Calculated properties

Calculations on a Ba₄Zn₂In(0001) slab in R3̄m, No. 166 (film 9.3 angstroms in thickness) with HSE06 yield a theoretical energy band gap of 0.00 eV.

With HSE12, we obtain for Ba2AlSiP in P21/m a theoretical energy band gap of 0.83 eV.

Calculations on the (001) surface of Ag4SnSe5 in I4/m (10.9 Å film) with PBEsol yield a theoretical energy band gap of 0.00 eV.

With LDA, we obtain for a 2D sheet of Hf₂TiSe₆ in P3̄1m, No. 162 (2-layer stack) (remark: doubtful: the gap is so narrow that the bands may be crossed or inverted) a theoretical energy band gap of 0.02 eV.

With GAM, we obtain for PdAsN in P2₁3, No. 198 a theoretical energy band gap of 0.00 eV.

Calculations on CrPt in P4/mmm, No. 123 with HSE06 yield a theoretical energy band gap of 0.00 eV.

With LDA, we obtain for Cs₂OsCl₆ in Fm3̄m, No. 225 a theoretical energy band gap of 0.00 eV.

Calculations on SnGe₂ in I4̄m2, No. 119 with HSE06 yield a theoretical energy band gap of 0.00 eV.

Calculations on a Cd₄MnS₄Se(100) slab in I4̄, No. 82 (film 13.8 angstroms in thickness) with HSE06 yield a theoretical energy band gap of 1.68 eV.

With r²SCAN, we obtain for In2Ga2Al2AsSb5 in P1 a theoretical energy band gap of 0.60 eV.

Calculations on a ZrTi₅(101̄0) slab in P6̄2m, No. 189 (film 4.4 angstroms in thickness) with PBEsol yield a theoretical energy band gap of 0.00 eV.

As measured, BaAl2S4 (cubic, Pa-3) has a band gap of 4.1 eV. Calculations on BaAl₂S₄ in P4/nbm, No. 125 with HSE06 yield a theoretical energy band gap of 4.94 eV.